| Crystal | Space group | Theory | States at the Fermi level [per eV per atom] |
|---|---|---|---|
| orthorhombic MnInTiS3 | Cmcm | DFT (r2SCAN) | 0.34 |
| tetragonal TiNbFe2 | P4/mmm | DFT (r2SCAN) | 0.82 |
| orthorhombic ScHfAg | Cmcm | DFT (r2SCAN) | 0.79 |
| Zr4ZnGa | P4/mcc | DFT (r2SCAN) | 0.99 |
| tetragonal BaRuGe | P4/nmm | r2SCAN+rVV10 | 0.41 |
| tetragonal Ag9ZnAl2 | P4/mmm | DFT (r2SCAN) | 0.28 |
| rhombohedral Ac2IrHg | R-3m | DFT (r2SCAN) | 0.82 |
| triclinic Co4Ni7Pt | P-1 | DFT (r2SCAN) | 0.84 |
| cubic NbCo4Ni | F-43m | DFT (r2SCAN) | 1.18 |
| rhombohedral Ba3Ca2Mg7 | R-3m | DFT (r2SCAN) | 0.99 |
| monoclinic KAg2Br4 | C2/c | r2SCAN+rVV10 | 0.68 |
| NiCuAl | Pnma | DFT (r2SCAN) | 0.31 |